MgZnZr2O6 in Cm by GGA-PBEsol => ΔH_f -2.88 eV/atom
cubic Pb4Te3Se in Pm-3m by MACE-MPA-0 (machine-learned potential) => ΔH_f -0.44 eV/atom